- NbAsS₅ in P1̄, no. 2: r²SCAN+rVV10 density 3.31 g/cc, energy relative to competing phases 23 meV/atom, E_coh 4.20 eV/atom
- GaNbO2F4 in C2, no spin: r²SCAN+U+rVV10 density 4.51 g/cc
- InTaN in P-3m1: r2SCAN density 10.08 g/cc, energy relative to competing phases 579 meV/atom, E_coh 5.37 eV/atom, DOS at E_F 0.60 per eV per atom
- CaYNTe in R3m, no. 160: r²SCAN+rVV10 density 5.22 g/cc, energy relative to competing phases 396 meV/atom, E_coh 5.05 eV/atom
- NbV4Ga3 in P4/mmm: r2SCAN density 7.06 g/cc, energy relative to competing phases 54 meV/atom, E_coh 4.47 eV/atom, DOS at E_F 0.66 per eV per atom
- WMoTe₄ in P6̄m2, no. 187: r2SCAN density 8.09 g/cc, energy relative to competing phases 18 meV/atom, E_coh 3.97 eV/atom
- MnFeAl₂ in I4/mmm, no. 139: r2SCAN density 5.12 g/cc, energy relative to competing phases -7 meV/atom, E_coh 4.06 eV/atom, DOS at E_F 0.47 per eV per atom
- CoRuO₂(BO₃) in Cc, no. 9: r²SCAN+U density 5.20 g/cc, energy relative to competing phases 71 meV/atom